Computed values

## SnGeO4 (Cmmm), temperature: 300, grain: 20
Boltzmann equation in r²SCAN results
directionally averaged lattice thermal conductivity κL at 300 K from the r2SCAN phonon BTE: 33.40 W/mK
lattice thermal conductivity along the least conductive direction at 300 K (BTE, r2SCAN): 26.58 W/mK
ratio of κL in the most conductive direction to that in the least conductive at 300 K (Boltzmann transport, r²SCAN): 1.47
average phonon broadening relative to mode frequency at 300 K from the BTE with the r2SCAN functional: 1.06 %
ratio of coherence conductivity κc to total lattice thermal conductivity κL at 300 K (BTE with the r2SCAN functional): 0.80 %
isotropically averaged lattice contribution to the thermal conductivity for a crystallite size of 20 nm at 300 K (DFT, r2SCAN): 10.4 W/mK

## hexagonal ZrPt3 (#194)
r²SCAN+rVV10 results
G: 100 GPa
Young's modulus E: 265 GPa

## orthorhombic Y6Bi5Te7 (#21), compare: mixture
PBEsol against the same mixture results
E(compound) − E(competing-phase mixture) in PBEsol: 8 meV/atom

## cubic ordered Ga0.25Al0.75N (#215), temperature: 300
DFT-r2SCAN results
lattice thermal conductivity along the most conductive direction at 300 K (BTE, r2SCAN): 123.15 W/mK
isotopically pure average lattice thermal conductivity at 300 K (r2SCAN, BTE): 128.97 W/mK
4ph scattering rate Γ_4ph normalised by the total rate for heat-carrying modes at 300 K (BTE with r2SCAN force constants): 2.0 %
MFP below which phonons contribute 50% of κ_lat at 300 K (r²SCAN, BTE): 244.3 nm
a-axis lattice thermal conductivity at 300 K (r2SCAN, phonon BTE): 123.15 W/mK
κL along b at 300 K (r2SCAN, phonon BTE): 123.15 W/mK

## Pt5Si3 (Pbam)
DFT-r2SCAN results
net spin moment: 0.0 Bohr magnetons per atom

## orthorhombic CaGeN2 (#29)
DFT-HSE06 results
calculated band gap: 3.8 eV

## orthorhombic BaCu2O4 (#69), temperature: 300
Boltzmann equation in r²SCAN+U results
average lattice thermal conductivity at 300 K from the Boltzmann transport equation with r2SCAN+U: 13.76 W/mK
lattice thermal conductivity along the least conductive direction at 300 K (r2SCAN+U): 4.18 W/mK
κL,max/κL,min (r2SCAN+U, 300 K): 7.4
mean relative phonon linewidth at 300 K (r2SCAN+U): 1.4 %
relative contribution of phonon coherences to the lattice thermal conductivity at 300 K (BTE, r2SCAN+U): 2.35 %

## cubic Mo3Mn2GaN (#227)
revTPSS results
average volume per atom: 12 Å^3/atom